Within DD-PBE0 on HSE06 geometries, a vacancy of As in zinc-blende GaAs (F-43m) (charge +2, spin 1/2, about C3v symmetry, nucleus: As with 4 Ga at 2.45 to 2.46 Å, 6.03 Å from the atom with the most spin, mean of 6 alike) (remark: this charge is never the stable one; the isotropic part lacks core polarization) is found to have a ⁷⁵As isotropic hyperfine coupling constant a_iso of 17.0 MHz and a b(⁷⁵As) (anisotropic hf term, A∥ = a + 2b) of 1.29 MHz.